Computed values

Compound, System, Theory, Remark, Transition-state Bader charge of the reacting O atom [e], Transition-state Bader charge of the reacting Si atom [e], Transition-state Bader charge of the reacting Mo atom [e], Transition-state Bader charge of the reacting F atom [e]
non-crystalline SiO₂ with 4.1 surface OH groups per square nanometer, "reaction O-[C3H9Si]* + MoOF4 → O-MoOF3* + [C3H9Si]F at a full inhibitor layer of (dimethylamino)trimethylsilane (bound by SiMe3(NMe2) + H* → SiC3H9* + C2H7N; 2.8 per nm²), A = 1.45 nm² per cell", r2SCAN+rVV10, an unconfirmed saddle; one patch of a glass that a learned potential made; the slab has a lower form, -1.46, 2.98, 3.02, -0.80